- BaO2Sn (space group P4mm), under biaxial strain of -0.75% in the (001) plane: PBE+D3 cell volume per atom 18.8 Å3/atom
- S2Sn, nanosheet, +1.5% in-plane biaxial strain: PET-OMat-S+D3(BJ) (machine-learned potential) (remark: without LO-TO splitting) ω_max(Γ) 346 cm-1
- SbMnO3 (space group P63/mmc): SevenNet-l3i5 (machine-learned potential) Voigt–Reuss–Hill shear modulus 43.04 GPa, modulus of elasticity (Hill average) 116.8 GPa, elastic constant C11 177.7 GPa, elastic constant C12 122.7 GPa, elastic constant C13 108.2 GPa, elastic constant C33 189.0 GPa
- Ge2Si (space group P3m1), -1% uniaxial strain along [11-20]: r²SCAN computed minimum direct energy gap 0.411 eV
- Br2CsISn (space group Amm2), ε_[001] = -2%, uniaxial: PBE+D3(BJ) strain energy Es 1.261 meV per atom, σ (uniaxial, tension positive) -0.486 GPa
- rocksalt CZr (space group Fm-3m): PET-OMAD-S (machine-learned potential) (remark: without LO-TO splitting) ω_max(Γ) 399 cm-1 [experiment: zone-centre TO phonon 13 THz (zone-centre optical mode, TO and LO not distinguished)]
- Cd2ZnSe3 (space group I-4m2), -1% biaxial strain in the (001) plane: Stillinger-Weber (force field) strain energy Es 1.663 meV per atom, average in-plane stress (tensile positive) -1.036 GPa
- AuLaO2 (space group R-3m), P = 10 GPa: GGA-PBEsol cell volume per atom 17.5 Å3/atom
- B2CdCr2O7 (space group Pmn21): r²SCAN magnetization M 0.50 Bohr magnetons per atom
- Ba4Br4Ge (space group P-43m): PET-OMat-S (machine-learned potential) lowest optical phonon frequency at Γ (imaginary shown as negative) 34.65 cm-1
- AlB3N3P (space group Cm): LDA cell parameter a 19.81 Å, unit cell dimension b 2.670 Å, cell length c 5.177 Å, calculated density 3.293 g cm⁻³, mean nearest-neighbour distance 1.623 Å, lattice angle β of the conventional cell 102.7 °
- InN2Sc (space group Cmmm): GGA-PBEsol (remark: doubtful) ε(0) 45.3
- C3Hf4N (space group R-3m), under biaxial strain of -0.5% in the (0001) plane: AM05 electronic density of states near the Fermi level (within about 0.2 eV) 0.152 states/eV per atom
- AlCo (space group R-3m), ferromagnetic (11-20) planes stacked antiferromagnetically: GGA-PBEsol calculated density 6.022 g cm⁻³, mean nearest-neighbour distance 2.462 Å [experiment: AlCo (B2, Pm-3m): density 6.14 g/cm³ (from lattice parameters)]
- AlGaMgSe4 (space group I-4), P = 1 GPa: GGA-PBEsol harmonic average of the effective mass of holes over crystal directions 0.910 m₀
- N2TaV (space group Imm2): GGA-PBEsol cell volume per atom 9.6 Å3/atom
- NO2SrTa (space group Pmm2): r²SCAN (remark: doubtful: it includes the strain energy of another functional's geometry) formation energy -2.64 eV atom⁻¹
- 8H-ZnS (space group P63mc): GGA-PBE effective mass of electrons 0.18 m₀ [experiment: ZnS (phase not stated): electron mass 0.28 m_e (300 K)]
- FeLi2MnO4 (space group I-4m2), ε_[110] = -1%, uniaxial: GGA-PBE cell volume per atom 8.9 Å3/atom
- AlGaNP (space group Pmm2), under biaxial strain of -0.5% in the (010) plane: GGA-PBE cell volume per atom 15.4 Å3/atom
- O5Sr2Zn3 (space group Immm), P = 4 GPa: rigid-ion Morse (force field) cell volume per atom 12.4 Å3/atom
- InGaAsSb (space group Pmm2), +1.2% uniaxial strain along [100]: PET-OMAD-S (machine-learned potential) strain energy Es 0.869 meV per atom, σ (uniaxial, tension positive) 0.816 GPa
- HfO9Sr3Zr2 (space group P4/mmm): HSE06@PBE computed energy band gap 5.28 eV
- CoCuW6 (space group Pm-3): LDA magnetization M 0.06 Bohr magnetons per atom